DFT results

| Formula | Symmetry | Case | Functional | Result |
|---|---|---|---|---|
| In3GaAl2P6 | Cm | neutral P vacancy (site 5 of 6), 36-atom cell, from the pure elements | r²SCAN+D3(BJ)-ATM | defect formation energy 3.07 eV |
| KS (dipotassium disulfide) | #189 | N incorporated on the S sublattice (site 1 of 2), 1/18 substitution | DFT-LDA | net spin moment of the cell 1 μB; largest spin moment on one atom 0.665 μB |
| CsRbNa2Se2 | #99 | Pb incorporated on the Na sublattice, 1/8 substitution | mTASK | net spin moment of the cell 0.999 μB; largest spin moment on one atom 0.292 μB |
| PbSnSTe | #1 | Bi incorporated on the Te sublattice (next to 2 Pb and 4 Sn), 1/8 substitution | DFT (PBEsol) | substitution energy 1.24 eV |